Calculated properties

The band of the antisymmetric C-H stretch of CH3 bonded to Si (4 modes per cell) at the reacting site after the step O-H* + SiMe2(NMe2)2 → O-SiMe2(NMe2)* + HNMe2 on low-cristobalite SiO2(101) (single-silanol coverage: 4.9 nm⁻²) (1.6 nm² surface cell) was studied in rev-vdW-DF2 (remark: the product may have lower forms), where its mean length of the stretching bonds equals 1.103 Å.

Within DFT (r2SCAN), In at the Σ5 (210)/[001] symmetric tilt GB in body-centred cubic Mo (preferred segregation site, areal solute density 1/0.89 nm⁻²) is found to have a shortest In-Mo distance from the solute of 2.88 Å, a Bader charge of the In solute of -0.05 e and a Voronoi volume of the In solute of 19.3 Å³.

Within HSE06 ΔSCF on r²SCAN+rVV10 geometries, a surface In atom (bonded to 3 O, and to C of the adsorbate; 0.5 Å below the adsorbate-free surface's top heavy atom) beside reacted (3-dimethylaminopropyl)dimethylindium (split into C6H15InN (on O) and CH3 (on In)) on bare a-InGaZnO4 (adsorbed at an areal density of 0.86/nm²) (remark: its lab check passed, but had no case like this; one small patch, and a learned potential made the glass; other products may be lower) is found to have a core-level In 3d5/2 binding-energy shift (relative to the substrate's own line) of -0.50 eV.

The etch step (*Si)2(*SiH)SiF + HCl(g) → (*Si)2SiClF + *SiH2 (HCl breaking the Si-Si dimer bond) on Si(100)-(2×1), with one H on each dimer atom (1.18 nm² cell) was studied in ωB97M-V//r²SCAN+rVV10 with a CCSD(T) cluster correction (remark: not checked against measurements), where its adsorption energy before reaction (negative if bound) equals -0.23 eV and its reaction energy (from the separated reactants to the product) equals -1.14 eV.

The reaction [C4H10N]* + MoCl5 → Cl* + [C4H10N]MoCl4 at a full inhibitor layer of butylamine (bound by BuNH2 → C4H10N* + ½ H2; 5.6 per nm²) on TiN(100) (clean surface) (in-plane cell area 1.78 nm², pressure of the gas 10 Pa) was studied in transition-state theory on r²SCAN+rVV10 (remark: not checked against measurements; from a constrained structure, not a true saddle; the top may be a constrained point on the way into the layer; with estimated vibrations), where its log10 of the reaction probability per collision (400 °C) equals 0.0.

the Rb + Pd system (two neutral atoms in free space) (energy: CM frame, scattering: classical, potential: repulsive part, state: lowest found) was studied in scalar-relativistic ωB97M-V (remark: not checked against measurements), where its momentum-transfer cross section (at 100 eV) equals 4.66 Å², its momentum-transfer cross section (at 300 eV) equals 3.03 Å², its momentum-transfer cross section (at 1000 eV) equals 1.72 Å² and its momentum-transfer cross section (at 3000 eV) equals 0.898 Å².

SiH2OC(CH3)(CHC(CH3)(O))(a) → SiHOC(CH3)(CHC(CH3)(O))(a) + H(a) on cobalt(0001) was studied in harmonic transition-state theory on RPBE//rev-vdW-DF2 (remark: the barrier may be far too high, as the path may not begin at the reactant's lowest pose), where its log10 of the forward rate constant in s⁻¹ (200 °C) equals 11.3, its log10 of the forward rate constant in s⁻¹ (300 °C) equals 11.7, its log10 of the forward rate constant in s⁻¹ (400 °C) equals 12.0 and its log10 of the backward rate constant in s⁻¹ (300 °C, per site at unit coverages) equals 10.4.

a free-standing (100) slab of monoclinic (P21/c) HfO2 with 6 cation layers (surface loading of 1 H2O for every 27 Å² of each face) was studied in LDA on r²SCAN+rVV10 geometries (remark: not checked against measurements; sensitive to the arrangement of H), where its magnitude of the difference between its faces' vacuum levels equals 0.00 eV.

Within PBEsol at r²SCAN's lattice, Cd on In's site next to O on P's site in zinc-blende InP (space group F-43m) (charge 0, C3v symmetry, local vibrational mode: the highest of 2, 2-fold degenerate) (remark: the structure may be metastable in r2SCAN) is found to have a harmonic wavenumber (64-site cell, one k-point) of 384 cm-1.

Within harmonic transition-state theory on RPBE//rev-vdW-DF2, SiO* dissociation to O* and Si* on the Ir(111) surface is found to have a log10 of the forward rate constant in s⁻¹ (200 °C) of -5.1, a log10 of the forward rate constant in s⁻¹ (300 °C) of -2.0, a log10 of the forward rate constant in s⁻¹ (400 °C) of 0.1, a log10 of the backward rate constant in s⁻¹ (300 °C, per site at unit coverages) of 6.2 and a log10 of the reaction probability per collision from the gas (300 °C) of 0.0.

the splitting of the silicon–chlorine bond of SiH(SiH3)2–Cl (a cluster mimicking silicon etched with a halogen) by HF2⁻ in water (3 added explicit waters, c(etchant) = 1 mol/L, along the associative path) was studied in ωB97M-V/C-PCM//B3LYP-D4 (remark: this method missed its lab check), where its Gibbs energy of the reactant complex relative to the separated reactants (25 °C) equals 21.9 kJ/mol, its Gibbs energy of the intermediate relative to the separated reactants (adduct, 25 °C) equals -15.3 kJ/mol and its Gibbs energy of the product complex relative to the separated reactants (25 °C) equals -31.7 kJ/mol.

Within r²SCAN on r²SCAN+rVV10 geometries, a Si atom (in SiH3; bonded to 3 H, and to 2 Ni and Si of the surface) of reacted SiH4 (split into SiH3 (on Ni and Si) and H (on Si)) on bare NiSi(010), in the setting Pnma, whose b is the shortest axis (coverage 0.89 per nm²) (remark: the thin slab distorts; the surface is metastable, as it has a lower form; other products may be lower) is found to have a Bader charge of Si (ground state) of 1.62 e, a Bader charge of Si (with the core hole, counting its charge) of 0.37 e and an adsorbate's gain of Bader electrons with the core hole (which overstates the charge transfer) of 1.21.